Calculated properties

Ba2Pd4As3Sb [P-4m2]
functional: HSE12s
near-Fermi-level density of states (DOS, window half-width ≈ 0.2 eV): 0.468 states/eV per atom